First-principles data

| crystal | space group | theory | result |
|---|---|---|---|
| InLa5Te4 | I4/m, #87 | r2SCAN+rVV10 | electron occupation of the 5p subshell per indium atom 2.3; mean energy of the filled indium 5p states measured from the Fermi level -0.90 eV; electron occupation of the 5s subshell per tellurium atom 1.6; mean energy of the filled tellurium 5s states measured from the Fermi level -12.09 eV; electron occupation of the 5p subshell per tellurium atom 4.4; mean energy of the filled tellurium 5p states measured from the Fermi level -3.82 eV |
| ScCu5Zn2 | P4/mmm | r2SCAN | electron occupation of the 3d subshell per scandium atom 2.2; mean energy of the filled scandium 3d states measured from the Fermi level -2.28 eV; electron occupation of the 3d subshell per copper atom 9.8; mean energy of the filled copper 3d states measured from the Fermi level -3.21 eV; electron occupation of the 3d subshell per zinc atom 10; mean energy of the filled zinc 3d states measured from the Fermi level -7.43 eV |
| Fr2AgCl4 | P4/mmm | r2SCAN+rVV10 | electron occupation of the 4d subshell per silver atom 9.5; Ag 4d-band center vs. VBM (occupied states) -3.59 eV; electron occupation of the 3p subshell per chlorine atom 5.6; Cl 3p-band center vs. VBM (occupied states) -1.92 eV |
| Fe8NbW3 | P3m1, #156 | r2SCAN | electron occupation of the 4d subshell per niobium atom 4.4; mean energy of the filled niobium 4d states measured from the Fermi level -2.41 eV; electron occupation of the 5d subshell per tungsten atom 5.1; mean energy of the filled tungsten 5d states measured from the Fermi level -2.49 eV; electron occupation of the 3d subshell per iron atom 6.7; mean energy of the filled iron 3d states measured from the Fermi level -2.76 eV |
| La4Pt3Sn | Pmm2, #25 | r2SCAN | electron occupation of the 5d subshell per lanthanum atom 2.1; mean energy of the filled lanthanum 5d states measured from the Fermi level -2.38 eV; electron occupation of the 4f subshell per lanthanum atom 0.2; mean energy of the filled lanthanum 4f states measured from the Fermi level -2.10 eV; electron occupation of the 5d subshell per platinum atom 9.0; mean energy of the filled platinum 5d states measured from the Fermi level -3.28 eV |
| Mo(SO4)2 | P-1 | r2SCAN+U+rVV10 | electron occupation of the 4d subshell per molybdenum atom 3.7; Mo 4d-band center vs. VBM (occupied states) -3.64 eV; electron occupation of the 3p subshell per sulfur atom 1.3; S 3p-band center vs. VBM (occupied states) -6.95 eV; electron occupation of the 2p subshell per oxygen atom 4.8; O 2p-band center vs. VBM (occupied states) -3.76 eV |
| MnNb4Si3 | I4/mcm, #140 | r2SCAN | electron occupation of the 4d subshell per niobium atom 4.4; mean energy of the filled niobium 4d states measured from the Fermi level -2.51 eV; electron occupation of the 3d subshell per manganese atom 5.7; mean energy of the filled manganese 3d states measured from the Fermi level -2.59 eV; electron occupation of the 3p subshell per silicon atom 2.9; mean energy of the filled silicon 3p states measured from the Fermi level -3.73 eV |
| AsSc2Te | R3m, #160 | r2SCAN | electron occupation of the 3d subshell per scandium atom 1.9; mean energy of the filled scandium 3d states measured from the Fermi level -2.61 eV; electron occupation of the 4s subshell per arsenic atom 1.6; mean energy of the filled arsenic 4s states measured from the Fermi level -11.35 eV; electron occupation of the 4p subshell per arsenic atom 4.1; mean energy of the filled arsenic 4p states measured from the Fermi level -3.30 eV |
| Ag2Au8Mn | C2/m, #12 | r2SCAN | electron occupation of the 3d subshell per manganese atom 5.4; mean energy of the filled manganese 3d states measured from the Fermi level -3.60 eV; electron occupation of the 4d subshell per silver atom 9.9; mean energy of the filled silver 4d states measured from the Fermi level -4.59 eV; electron occupation of the 5d subshell per gold atom 9.8; mean energy of the filled gold 5d states measured from the Fermi level -4.46 eV |
| Cl2Fr2I2Pb | I4/mmm, #139 | r2SCAN+rVV10 | electron occupation of the 6s subshell per lead atom 2.0; Pb 6s-band center vs. VBM (occupied states) -6.66 eV; electron occupation of the 6p subshell per lead atom 1.4; electron occupation of the 5p subshell per iodine atom 5.6; I 5p-band center vs. VBM (occupied states) -1.03 eV; electron occupation of the 3p subshell per chlorine atom 5.6 |
| CsH3As4O12 | P1 | r2SCAN | electron occupation of the 4p subshell per arsenic atom 1.2; As 4p-band center vs. VBM (occupied states) -5.27 eV; electron occupation of the 2p subshell per oxygen atom 4.9; O 2p-band center vs. VBM (occupied states) -2.53 eV |
| Ga2InZn | P4/mmm, #123 | r2SCAN | electron occupation of the 4s subshell per gallium atom 1.4; mean energy of the filled gallium 4s states measured from the Fermi level -5.41 eV; electron occupation of the 4p subshell per gallium atom 2.2; mean energy of the filled gallium 4p states measured from the Fermi level -3.94 eV |
| Fe2Hf3Rh | P4/mmm, #123 | r2SCAN | electron occupation of the 5d subshell per hafnium atom 3.0; mean energy of the filled hafnium 5d states measured from the Fermi level -2.57 eV; electron occupation of the 3d subshell per iron atom 6.9; mean energy of the filled iron 3d states measured from the Fermi level -1.65 eV; electron occupation of the 4d subshell per rhodium atom 8.3; mean energy of the filled rhodium 4d states measured from the Fermi level -3.38 eV |
| B2Ir3Np | P6/mmm, #191 | r2SCAN | electron occupation of the 2p subshell per boron atom 2.5; mean energy of the filled boron 2p states measured from the Fermi level -5.28 eV |
| CsKTiSeS2 | C2/m | r2SCAN+rVV10 | electron occupation of the 5p subshell per cesium atom 6.0; Cs 5p-band center vs. VBM (occupied states) -7.43 eV; electron occupation of the 3p subshell per potassium atom 6.0; K 3p-band center vs. VBM (occupied states) -12.85 eV; electron occupation of the 3d subshell per titanium atom 2.7; Ti 3d-band center vs. VBM (occupied states) -1.80 eV |
| C11H18Cl2N4OZn | P-1, #2 | r2SCAN+rVV10 | electron occupation of the 2p subshell per nitrogen atom 3.3; N 2p-band center vs. VBM (occupied states) -4.90 eV; electron occupation of the 1s subshell per hydrogen atom 0.6; H 1s-band center vs. VBM (occupied states) -4.96 eV; electron occupation of the 3d subshell per zinc atom 10; Zn 3d-band center vs. VBM (occupied states) -5.04 eV |
| Ca2FeO4 | Pbam, #55 | r2SCAN+U | electron occupation of the 3d subshell per iron atom 5.6; mean energy of the filled iron 3d states measured from the Fermi level -5.96 eV; electron occupation of the 2p subshell per oxygen atom 5.2; mean energy of the filled oxygen 2p states measured from the Fermi level -2.57 eV |
| defect pyrochlore lead metastannate | - | r2SCAN | electron occupation of the 5p subshell per tin atom 0.9; mean energy of the filled tin 5p states measured from the Fermi level -3.48 eV; electron occupation of the 2p subshell per oxygen atom 5.0; mean energy of the filled oxygen 2p states measured from the Fermi level -1.90 eV |
| Br8Cs4K3Rb | R-3m, #166 | r2SCAN+rVV10 | electron occupation of the 4p subshell per bromine atom 5.8; Br 4p-band center vs. VBM (occupied states) -0.38 eV |
| Rb3Ta2NCl10 | I4/mmm | r2SCAN+rVV10 | electron occupation of the 3p subshell per chlorine atom 5.5; Cl 3p-band center vs. VBM (occupied states) -1.60 eV |
| Al3CeCu2 | P6/mmm, #191 | r2SCAN | electron occupation of the 5d subshell per cerium atom 2.5; mean energy of the filled cerium 5d states measured from the Fermi level -2.45 eV; electron occupation of the 4f subshell per cerium atom 1.1; mean energy of the filled cerium 4f states measured from the Fermi level -0.33 eV; electron occupation of the 3d subshell per copper atom 9.7; mean energy of the filled copper 3d states measured from the Fermi level -3.81 eV |
| BiGaTeO6 | P-31c | r2SCAN | electron occupation of the 4p subshell per gallium atom 0.7; Ga 4p-band center vs. VBM (occupied states) -4.43 eV; electron occupation of the 5s subshell per tellurium atom 0.7; Te 5s-band center vs. VBM (occupied states) -10.03 eV; electron occupation of the 5p subshell per tellurium atom 1.3; Te 5p-band center vs. VBM (occupied states) -5.87 eV |
| Ge2MgNi9 | P4/mmm, #123 | r2SCAN | electron occupation of the 3d subshell per nickel atom 8.9; mean energy of the filled nickel 3d states measured from the Fermi level -1.98 eV; electron occupation of the 4s subshell per germanium atom 1.5; mean energy of the filled germanium 4s states measured from the Fermi level -9.74 eV; electron occupation of the 4p subshell per germanium atom 3.1; mean energy of the filled germanium 4p states measured from the Fermi level -4.96 eV |
| NNiPtSr2 | P4/mmm, #123 | r2SCAN | electron occupation of the 3d subshell per nickel atom 8.7; mean energy of the filled nickel 3d states measured from the Fermi level -2.22 eV; electron occupation of the 5d subshell per platinum atom 9.6; mean energy of the filled platinum 5d states measured from the Fermi level -2.19 eV; electron occupation of the 2p subshell per nitrogen atom 4.5; mean energy of the filled nitrogen 2p states measured from the Fermi level -3.95 eV |
| C11H11N5O7 | P-1, #2 | r2SCAN+rVV10 | electron occupation of the 2p subshell per carbon atom 2.6; C 2p-band center vs. VBM (occupied states) -5.35 eV; electron occupation of the 1s subshell per hydrogen atom 0.6; H 1s-band center vs. VBM (occupied states) -5.92 eV; electron occupation of the 2p subshell per oxygen atom 4.4; O 2p-band center vs. VBM (occupied states) -3.55 eV |
| Pd7ZnP2Te2 | I4/mmm | r2SCAN | electron occupation of the 4d subshell per palladium atom 9.3; mean energy of the filled palladium 4d states measured from the Fermi level -3.25 eV; electron occupation of the 3d subshell per zinc atom 10; mean energy of the filled zinc 3d states measured from the Fermi level -6.89 eV; electron occupation of the 3p subshell per phosphorus atom 3.4; mean energy of the filled phosphorus 3p states measured from the Fermi level -4.13 eV |
| La3RuZn | P-1 | r2SCAN | electron occupation of the 3d subshell per zinc atom 10; mean energy of the filled zinc 3d states measured from the Fermi level -7.07 eV |
| Mo5NiRh6 | Immm, #71 | r2SCAN | electron occupation of the 4d subshell per molybdenum atom 5.1; mean energy of the filled molybdenum 4d states measured from the Fermi level -2.98 eV; electron occupation of the 3d subshell per nickel atom 8.8; mean energy of the filled nickel 3d states measured from the Fermi level -1.89 eV; electron occupation of the 4d subshell per rhodium atom 8.2; mean energy of the filled rhodium 4d states measured from the Fermi level -3.28 eV |
| AcN4Sr2Ta | Pmn21, #31 | r2SCAN | electron occupation of the 2p subshell per nitrogen atom 4.3; N 2p-band center vs. VBM (occupied states) -1.62 eV |
| Na2MnO2 | C2/c | r2SCAN+U | electron occupation of the 3d subshell per manganese atom 5.2; Mn 3d-band center vs. VBM (occupied states) -2.22 eV; electron occupation of the 2p subshell per oxygen atom 5.3; O 2p-band center vs. VBM (occupied states) -2.57 eV |
| AgAl4La | C2/m, #12 | r2SCAN | electron occupation of the 3p subshell per aluminum atom 2.2; mean energy of the filled aluminum 3p states measured from the Fermi level -3.42 eV |
| BrCl2GaPb | P21/m, #11 | r2SCAN+rVV10 | electron occupation of the 6s subshell per lead atom 2.0; Pb 6s-band center vs. VBM (occupied states) -6.44 eV; electron occupation of the 6p subshell per lead atom 1.3; electron occupation of the 4s subshell per gallium atom 1.9; Ga 4s-band center vs. VBM (occupied states) -2.61 eV; electron occupation of the 4p subshell per gallium atom 0.8 |